Computed values

Compound; Space group; System; Functional; Result
ZrHfSbAs; #186; neutral antimony antisite on the arsenic site, 32-atom cell; BEEF-vdW; density of states within about 0.4 eV of the Fermi energy 0.325 states/eV per atom
Ni6Pt5V; #71; neutral platinum vacancy (site 3 of 3), 36-atom cell; r²SCAN; density of states within about 0.4 eV of the Fermi energy 1.298 states/eV per atom
PdNi5Ge3; #38; -; optB86b-vdW; density of states within about 0.4 eV of the Fermi energy 0.423 states/eV per atom
Fe4Co3Ni; R-3m; -; PBEsol; "density of states within about 0.4 eV of the Fermi energy 0.992 states/eV per atom; spin polarization near E_F -67.63 %; maximum local spin moment 2.743 μ_B"
AgPd4Sc3; #166; cobalt substituting for palladium (next to 3 Ag, 6 Pd and 5 Sc), 1 in 16; r²SCAN; density of states within about 0.4 eV of the Fermi energy 0.585 states/eV per atom
Ti8CN3; #115; neutral titanium vacancy (site 3 of 4), 24-atom cell; PBEsol; density of states within about 0.4 eV of the Fermi energy 0.683 states/eV per atom
RuTaSi; #62; neutral silicon vacancy, 24-atom cell; r²SCAN; density of states within about 0.4 eV of the Fermi energy 0.592 states/eV per atom
ScZr2Al; P4/mmm; Hf substituting for Zr, 6.25% Hf; r²SCAN; density of states within about 0.4 eV of the Fermi energy 0.959 states/eV per atom
Al2NiO4; #227; arsenic substituting for aluminum, 25% As; PBEsol; "density of states within about 0.4 eV of the Fermi energy 0.467 states/eV per atom; spin polarization near E_F -76.32 %; total spin moment per cell 3.755 μ_B; maximum local spin moment 1.391 μ_B"
La8SbP3Te4; #166; neutral antimony antisite on the tellurium site (site 2 of 2), 32-atom cell; r²SCAN; density of states within about 0.4 eV of the Fermi energy 0.402 states/eV per atom
Nb2PdTe6; -; sheet; BEEF-vdW; density of states within about 0.4 eV of the Fermi energy 0.352 states/eV per atom
PdRu5Zr6; #71; -; HSE06; density of states within about 0.4 eV of the Fermi energy 0.449 states/eV per atom
Nb5Si3; #69; iron substituting for silicon (site 1 of 3), 1 in 12; PBEsol; "density of states within about 0.4 eV of the Fermi energy 0.489 states/eV per atom; spin polarization near E_F -6.88 %; total spin moment per cell 2.029 μ_B; maximum local spin moment 1.745 μ_B"
A15 W3Si; -; -; r²SCAN+D3(BJ)+SOC; density of states within about 0.4 eV of the Fermi energy 0.410 states/eV per atom
Hf3ZrC2Sn2; #156; neutral carbon vacancy (next to 6 Hf), 32-atom cell; r²SCAN+SOC; density of states within about 0.4 eV of the Fermi energy 0.410 states/eV per atom
AlMoB4; #71; fluorine substituting for boron, 1 in 16; r²SCAN+SOC; density of states within about 0.4 eV of the Fermi energy 0.245 states/eV per atom